{"formula": "MnSrPF", "sg": "P4/nmm, No. 129", "xc": "HSE", "birefringence at 248 nm on HSE06's bands": 0.315, "refractive index at 248 nm on HSE06's bands": 2.11}
{"formula": "V₃PaO₆", "sg": "R3, No. 146", "xc": "HSE", "birefringence at 248 nm on HSE06's bands": 0.006, "refractive index at 248 nm on HSE06's bands": 2.02}
{"formula": "In₂Ag₂TeSe₃", "sg": "C2, No. 5", "xc": "HSE", "birefringence at 248 nm on HSE06's bands": 0.380, "refractive index at 248 nm on HSE06's bands": 2.77}